Computed values

HSEsol run on monoclinic In18AuSb5S36 (space group Pm) finished: density = 4.85 g/cc